DFT results

Task: estimate the PBE+D3(BJ) result for a sheet of BiSbSeTe2 (two layers, turned 180°, Te over Sb).
Answer: interlayer binding energy Eb of the two sheets 0.416 J/m2

Q: What does PBE+D3(BJ) give for a sheet of Sb2SeTe2 (two layers, parallel, Te over Te)?
A: The interlayer binding energy Eb of the two sheets is 0.448 J/m2.

Task: estimate the rev-vdW-DF2 result for a sheet of PbSe (two layers, turned 180°, Pb over a hollow).
Answer: interlayer binding energy Eb of the two sheets 0.284 J/m2

Q: What does vdW-DF-cx give for a sheet of GaSe (two layers, turned 180°, Se over a hollow)?
A: The interlayer binding energy Eb of the two sheets is 0.281 J/m2.